Simulation summary

According to DFT (PBE), an Al substitutional on Ge (site 2 of 2) in monoclinic ordered Ge0.3Si0.7 in Cm (on 1 of 9 sublattice sites) has a substitution energy of 0.64 eV.